Computed values

SiCl4 adsorbed on fluorinated anatase TiO2(101), with 5.2 terminal F and 5.2 bridging F per nm², coverage 0.86 per nm², intact | HSE06-D3//r²SCAN+rVV10 (remark: not checked against measurements) | adsorption energy (negative if bound): -0.49 eV
gaseous RuO, name: ruthenium monoxide | ωB97M-V//ωB97X-D3(BJ) | Ru 5s share of the orbital emptied by vertical ionization: 50 % | Ru 4d share of the orbital emptied by vertical ionization: 28 % | O 2p share of the orbital emptied by vertical ionization: 15 % | share of the orbital emptied by vertical ionization that lies outside the free atoms' occupied shells: 6 % | root-mean-square radius of the orbital emptied by vertical ionization: 1.6 Å